When a C atom (in C4H12NSi; bonded to 3 H and N; C-N 1.47 Å) of reacted SiMe2(NMe2)2 (split into C4H12NSi (on Ta) and C2H6N (on Ta)) on bare θ-TaN(0001), ending in Ta (at a coverage of 1.12/nm²) is calculated with PBEsol ΔSCF on r2SCAN+rVV10 geometries (remark: not checked against measurements; the surface is metastable, as it has a lower form; other products may be lower), the vacuum-referenced C 1s binding-energy shift (work function of the adsorbate-free surface added) vs. gas-phase SiMe2(NMe2)2 (C bonded to 3 H and N) is -0.33 eV.

When a C atom (in C2H5Al; bonded to 3 H and C) of reacted AlEt3 (split into C2H5Al (on Pd) and 2 × C2H5 (on Pd)) on bare Pd(111) (coverage 0.95 per nm²) is calculated with PBEsol ΔSCF on r2SCAN+rVV10 geometries (remark: not checked against measurements; other products may be lower; a charge-transfer final state, so the main line may lie higher), the core-level C 1s binding-energy shift (relative to C bonded to 3 H and C in gaseous AlEt3, after adding the adsorbate-free surface's work function) is -0.50 eV.

We ran HSE06 ΔSCF on r2SCAN+rVV10 geometries on a C atom (in C9H24HfN3; bonded to 3 H and N; one of 3 alike) of the adsorbed product of the step O-H* + Hf(NEtMe)4 → O-Hf(NEtMe)3* + HNEtMe on a-SiO2 functionalized with OH at 4.1 groups/nm² (at a coverage of 0.69/nm²) (remark: not checked against measurements; one small patch, and a learned potential made the glass; the surface is metastable, as it has a lower form; the product may have lower forms) and found that its core-level C 1s binding-energy shift relative to C bonded to 3 H and N in gaseous Hf(NEtMe)4, a mean over 4 such atoms is 0.33 eV.

When a C atom (bonded to 2 H, C and S) of intact adsorbed EtSH on pristine surface of amorphous Al2O3 (at a coverage of 0.90/nm²) is calculated with PBEsol ΔSCF on r2SCAN+rVV10 geometries (remark: not checked against measurements; one small patch, and a learned potential made the glass; at best metastable, as a reacted form is lower), the C 1s core-level shift vs. C bonded to 2 H, C and S in gas-phase EtSH is 0.21 eV.

When a C atom (in C3H9Si; bonded to 3 H and Si; C-Si 1.88 Å) of reacted SiMe3Cl (split into C3H9Si (on O) and Cl (on Ti)) on bare rutile TiO2(110) (coverage 0.87 per nm²) is calculated with HSE06 ΔSCF on r2SCAN+rVV10 geometries (remark: not checked against measurements; other products may be lower), the C 1s core-level shift with respect to C bound to 3 H and Si in gaseous trimethylchlorosilane is -0.56 eV.

When a complex of vanadium substituting for silicon and a carbon antisite on the silicon site in 4H-SiC (4H polytype, charge +1, on the Si site with 4 C at 1.88 to 1.89 Å and the Si site with 4 C at 1.89 to 1.90 Å, atom: C with 4 C at 1.66 to 1.67 Å, part of the defect) is calculated with HSE06 ΔSCF on r2SCAN geometries (remark: such values missed their lab check), the ΔE_B(C 1s) relative to the perfect-crystal C site average is 3.89 eV.

We ran RPBE ΔSCF on r2SCAN+rVV10 geometries on a C atom (bonded to 2 H, N and C; C-N 1.46 Å, C-C 1.53 Å; one of 5 alike) of intact adsorbed Hf(NEt2)4 on Ru(0001), with a quarter layer of O in hcp hollows (2×2) (coverage 0.57 per nm²) (remark: not checked against measurements; a charge-transfer final state, so the main line may lie higher) and found that its core-level C 1s binding-energy shift (relative to C bonded to 2 H, N and C in gaseous Hf(NEt2)4, a mean over 8 such atoms, after adding the adsorbate-free surface's work function) is -0.07 eV.

We ran r2SCAN ΔSCF on r2SCAN+rVV10 geometries on a C atom (bonded to 2 H, C and Zn) of intact adsorbed ZnEt2 on bare monoclinic ZrO2(-111) (coverage 0.75 per nm²) (remark: not checked against measurements) and found that its C 1s BE shift from C bonded to 2 H, C and Zn in gaseous ZnEt2 is -0.76 eV, its initial-state contribution to ΔE_B(C 1s) relative to C bonded to 2 H, C and Zn in gas-phase Zn(C2H5)2 is 0.55 eV and its final-state (screening) part of the C 1s shift (relative to C bonded to 2 H, C and Zn in gaseous ZnEt2) is -1.31 eV.

We ran r2SCAN ΔSCF on r2SCAN+rVV10 geometries on a C atom (bonded to 2 H, C and Al; one of 2 alike) of intact adsorbed AlEt3 on clean GaAs(110) slab (at a coverage of 0.74/nm²) (remark: not checked against measurements; partly dissociated, with a bond stretched by over 18%) and found that its C 1s BE shift from C bound to 2 H, C and Al in gas-phase TEAl is -0.84 eV, its initial-state contribution to the C 1s core-level shift relative to C bonded to 2 H, C and Al in gaseous AlEt3 is 0.67 eV and its core-hole screening contribution to the C 1s BE shift, referenced to C bonded to 2 H, C and Al in gaseous Al(C2H5)3 is -1.51 eV.

When a C atom (bonded to 3 H and C; one of 3 alike) of intact adsorbed AlEt3 on AlN(0001) with 0.75 ML NH2 and 0.25 ML NH3 together capping every top Al atom (at a coverage of 1.00/nm²) is calculated with HSE06 ΔSCF on r2SCAN+rVV10 geometries (remark: not checked against measurements; the slab has an unscreened polarization field), the shift in carbon 1s binding energy from that of carbon bonded to 3 H and one C in the gas-phase AlEt3 monomer is -2.13 eV.

When a C atom (bonded to H and 2 C, and to Co of the surface; C-C 1.43 to 1.44 Å, C-surface Co 2.02 Å; one of 2 alike) of intact adsorbed PhSH on bare Co(0001) surface (at a coverage of 1.19/nm²) is calculated with PBEsol ΔSCF on r2SCAN+rVV10 geometries (remark: not checked against measurements; at best metastable, as a reacted form is lower), the core-level C 1s binding-energy shift (relative to C bonded to H and 2 C in gaseous PhSH, C-C 1.39 Å, the higher in binding energy of 2 such, after adding the adsorbate-free surface's work function) is -0.88 eV.

We ran PBEsol ΔSCF on r2SCAN+rVV10 geometries on a C atom (in C4H12NSi; bonded to 2 H, N and C; C-N 1.50 Å, C-C 1.53 Å) of the adsorbed product of the step O-H* + SiH2(NEt2)2 → O-SiH2(NEt2)* + HNEt2 on hydroxylated monoclinic (-111) HfO2 with surface densities of 2.3 × 10¹⁴ cm⁻² terminal OH, 2.3 × 10¹⁴ cm⁻² bridging OH and 2.3 × 10¹⁴ cm⁻² H2O (at a coverage of 0.76/nm²) (remark: not checked against measurements; the product may have lower forms) and found that its ΔE_B(C 1s) relative to gas-phase bis(diethylamino)silane (C bonded to 2 H, N and C) is -0.98 eV.

We ran HSE06 ΔSCF on r2SCAN+rVV10 geometries on a C atom (bonded to 3 H and C; 1.6 Å above the adsorbate-free surface's top heavy atom) of intact adsorbed AlEt3 on β-Si3N4(0001) slab with 6.0 F and 6.0 NH per nm² on its surface (at a coverage of 0.67/nm²) (remark: not checked against measurements; at best metastable, as a reacted form is lower) and found that its shift in carbon 1s binding energy from that of carbon bonded to 3 H and one C in the gas-phase AlEt3 monomer is -0.98 eV.

When a C atom (bonded to 4 Si at 1.84 to 1.93 Å; 2.1 Å from the defect's centre; 2.9 Å into the 4H-SiC from the interface) at interstitial H (charge -1; 1.7 Å into the 4H-SiC from the interface) in a stack of SiO2 on (1-100) 4H-SiC is calculated with r2SCAN ΔSCF on HSE06 geometries (remark: atoms' shifts narrowly missed their lab check; one small model of the interface), the C 1s BE shift (reference: mean peak position inside defect-free 4H-SiC) is -0.49 eV.

When a C atom (in C5H4; bonded to H and 2 C, and to 2 Mo of the surface; one of 2 alike) of the adsorbed product of the step C5H5* → C5H4* + H* (earlier: Cp is adsorbed alone) on bare Mo(110) surface (at a coverage of 0.89/nm²) is calculated with RPBE ΔSCF on r2SCAN+rVV10 geometries (remark: not checked against measurements; the product may have lower forms), the core-level C 1s binding-energy shift (relative to C bonded to H and 2 C in gaseous CpH, C-C 1.35 to 1.46 Å, after adding the adsorbate-free surface's work function) is -1.15 eV.

When a C atom (in C10H9Co2O4; bonded to 2 C and 2 Co) of reacted dicobalt hexacarbonyl tert-butylacetylene (split into C10H9Co2O4 (on Ir), 2 × CO (on Ir) and H (on Ir)) on bare Ir(111) surface (at a coverage of 0.63/nm²) is calculated with r2SCAN ΔSCF on r2SCAN+rVV10 geometries (remark: not checked against measurements; other products may be lower), the core-level C 1s binding-energy shift (relative to C bonded to 2 C and 2 Co in gaseous CCTBA, after adding the adsorbate-free surface's work function) is -1.38 eV, the initial-state part of the C 1s shift (relative to C bonded to 2 C and 2 Co in gaseous CCTBA, after adding the adsorbate-free surface's work function) is 0.95 eV and the final-state (screening) part of the C 1s shift (relative to C bonded to 2 C and 2 Co in gaseous CCTBA, after adding the adsorbate-free surface's work function) is -2.33 eV.